DFT results

Task: estimate the HSE06 result for a Cu_{Co} center in Co2AuSn4 [R-3m] (1 out of 8).
Answer: density of states within about 0.4 eV of the Fermi level 0.346 states/eV per atom